Computed values

formula	symmetry	functional	calculated bandgap [eV]
hexagonal Re3Ir4Cu	P-6m2, hexagonal	r2SCAN	0.00